DFT results

Crystal & Symmetry & Theory & ΔE$_{f}$ [eV atom⁻¹] \\
\hline
monoclinic Co1 F4 Ra1 & P2$_{1}$ & r2SCAN+U & -3.25 \\
orthorhombic La1 Mg2 N4 Ta1 & Pmn2$_{1}$ & DFT-r2SCAN & -1.36 \\
Sc4Ti3O12 & P-1 & DFT-r2SCAN & -3.60 \\
ScZr6N8 & Fm-3m & DFT-r2SCAN & -1.90 \\
orthorhombic C4 Ir1 Sc3 & Immm & DFT-r2SCAN & -0.62 \\
orthorhombic Ag1 K2 S4 Ta1 & Fddd & r2SCAN+rVV10 & -1.18 \\
rhombohedral Cd5 S1 Te4 & R3m & r2SCAN+rVV10 & -0.54 \\
Nb4N5 & I4/m & DFT-r2SCAN & -1.23 \\
tetragonal Ni1 O6 Rh1 Sr2 & I4/m & r2SCAN+U & -1.91 \\
monoclinic Cd3 O2 S1 & Cc & DFT-r2SCAN & -1.02 \\
monoclinic F1 O3 Se1 Y1 & P2$_{1}$/c & DFT-r2SCAN & -2.58 \\
tetragonal O5 S2 Sm2 Ti2 & I4/mmm & DFT-r2SCAN & -3.19 \\
tetragonal O1 Te1 Th1 & P4/nmm & DFT-r2SCAN & -2.90 \\
NiInCr4S8 & F-43m & DFT-r2SCAN & -0.95 \\
orthorhombic Fe1 Mn2 O5 & Cmcm & r2SCAN+U & -1.80 \\
orthorhombic O4 Tl3 V1 & Imm2 & DFT-r2SCAN & -1.68 \\